According to DD-r2SCAN + one-dimensional multiphonon theory with HSE06 coupling, bromine substituting for oxygen in monoclinic HfO2 (oxygen site having 3 hafnium neighbours, mean distance 2.08 Å, excess of spin-up over spin-down worth 0 μB at charge +1 and 1 μB at charge 0) (remark: from an extrapolated curve; near or past the s-wave limit, so it only shows fast capture; such values missed their lab check badly, and real capture can be far faster) has a direct multiphonon capture cross-section at 300 K (electron capture at charge +1) of 1.7e-12 cm².
At the DD-r2SCAN + one-dimensional multiphonon theory with HSE06 coupling level, Mn on Ga's site next to a vacancy of Ga in wurtzite GaN (P63mc) (net spin 4 μB at charge +1 and 5 μB at charge 0) (remark: the spin is unsure; from an extrapolated curve; such values missed their lab check badly, and real capture can be far faster) shows a direct multiphonon capture cross-section at 300 K (hole capture at charge 0) of 3.2e-15 cm².